First-principles data

triclinic C11H6ClMnO4S (P-1, No. 2) by r²SCAN+rVV10 → stiffness coefficient c44 11.3 GPa, stiffness coefficient c55 6.5 GPa, stiffness coefficient c66 5.6 GPa, stiffness coefficient c14 1.7 GPa, stiffness coefficient c15 -0.8 GPa, stiffness coefficient c16 2.0 GPa
orthorhombic Au5V (Cmmm, No. 65) by DFT (r2SCAN) → stiffness coefficient c11 178 GPa, stiffness coefficient c12 126 GPa, stiffness coefficient c13 130 GPa, stiffness coefficient c22 175 GPa, stiffness coefficient c23 142 GPa, stiffness coefficient c33 174 GPa
Ta6Mo5Co (Immm) by DFT (r2SCAN) → stiffness coefficient c11 364 GPa, stiffness coefficient c12 146 GPa, stiffness coefficient c13 191 GPa, stiffness coefficient c22 404 GPa, stiffness coefficient c23 144 GPa, stiffness coefficient c33 359 GPa
monoclinic AgLaTe2 (P2/m, No. 10) by r²SCAN+rVV10 → stiffness coefficient c44 21.4 GPa, stiffness coefficient c55 7.5 GPa, stiffness coefficient c66 8.6 GPa, stiffness coefficient c15 1.2 GPa, stiffness coefficient c25 3.0 GPa, stiffness coefficient c35 -2.7 GPa